band alignment in G0W0 (on r2SCAN's bands) gives a (01-18) slab of Mg4SSe2Te (No. 160) a G0W0 ionization potential of 4.95 eV and a G0W0 electron affinity of the most stable surface of 3.06 eV. band alignment in G0W0 (on r2SCAN's bands) gives the (0001) surface of AlAsO3 (R-3) a G0W0 ionization potential of 7.59 eV and an electron affinity from one-shot GW of 1.10 eV.